Calculated properties

ZnMgO2 (Pna21, #33), wavelength: 193 by HSE06 with independent particles -> α at 193 nm based on the HSE06 electronic structure 17.56 per μm, electronic dielectric constant ε_∞ (HSE06, IPA) 3.00, Abbe value based on the HSE06 electronic structure 31.2
Li2Fe3F8 (C2/m), wavelength: 193 by HSE06 with independent particles -> α at 193 nm based on the HSE06 electronic structure 0.6 per μm, electronic dielectric constant ε_∞ (HSE06, IPA) 2.12, Abbe value based on the HSE06 electronic structure 42.3